DFT results

We ran PET-OMat-S (machine-learned potential) on a sheet of Al2SeS (+2% biaxial strain in its plane) and found that its minimum optical phonon frequency ω_min at the Γ point (imaginary modes negative) is 40.83 cm⁻¹. When ZrN (zirconium nitride) (#194) (-1.5% (0001) biaxial strain) is calculated with WC, the minimum optical phonon frequency ω_min at the Γ point (imaginary modes negative) is 186.7 cm⁻¹. We ran vdW-DF2 on tolbachite (copper(II) chloride) (remark: doubtful) and found that its minimum optical phonon frequency ω_min at the Γ point (imaginary modes negative) is 94.22 cm⁻¹. We ran MACE-MPA-0+D3(BJ) (machine-learned potential) on AsSbSe2Te (#160) and found that its minimum optical phonon frequency ω_min at the Γ point (imaginary modes negative) is 65.81 cm⁻¹.